Calculated properties

Calculations on ordered Cd₀.₅Zn₀.₅Se (P6₃mc) with DFT (PBEsol) yield a hole eff. mass (directional harmonic avg.) of 0.186 m₀.
Calculations on ScBN₂ (Pna2₁) with DFT-LDA (remark: doubtful) yield a hole eff. mass (directional harmonic avg.) of 3.256 m₀.
Calculations on GeSe2 (Fdd2) (+2.25% biaxial strain in the (001) plane, other dimensions held) with DFT (r2SCAN) (remark: doubtful) yield a hole eff. mass (directional harmonic avg.) of 2.727 m₀.
Calculations on CsTlCl₃ (Fm-3m) with DFT (PBE) yield a hole eff. mass (directional harmonic avg.) of 0.602 m₀.
Calculations on S (P3₂21) (+1.5% biaxial strain in the (0001) plane) with rev-vdW-DF2 yield a hole eff. mass (directional harmonic avg.) of 1.605 m₀, an E(ε) − E(0) of 0.572 meV per atom and an average in-plane stress (tensile positive) of 0.347 GPa.
With DFT (PBE), we obtain for Pb₂HfSnO₆ (I4/m) a hole eff. mass (directional harmonic avg.) of 0.921 m₀.
With PBEsol+D3, we obtain for MgCdIn₄O₈ (F-43m) (remark: doubtful) a hole eff. mass (directional harmonic avg.) of 7.569 m₀.
Calculations on AlB₇As₈ (Fmm2) with r²SCAN+D3(BJ) (remark: doubtful) yield a hole eff. mass (directional harmonic avg.) of 0.439 m₀.